DFT results

formula; space group; system; functional; result
HfSiC2; R3m; -; DFT-PBEsol; "lattice constant a 3.289 Å; lattice constant c 16.73 Å"
MoSSe; Pm; I substituting for Se (site 2 of 4), 1 in 8; PBE+D3(BJ); "lattice constant a 5.577 Å; lattice constant b 3.221 Å; lattice constant c 12.55 Å; mean distance from the doped site to its 3 nearest neighbours 2.760 Å; change in volume per atom 1.618 %"
Hf3ZrS4Se4; P3m1; -; PBE+D3(BJ); "lattice constant a 7.329 Å; lattice constant c 5.914 Å; density 6.463 g/cm³; mean distance to the nearest neighbour 2.580 Å; mean spacing of the layers 5.914 Å"
MgSn2SSe2; P-3m1; Cl substituting for S, 1 in 4; DFT-r2SCAN; "lattice constant a 4.077 Å; lattice constant c 10.29 Å; mean distance from the doped site to its 6 nearest neighbours 3.018 Å; change in volume per atom 1.480 %"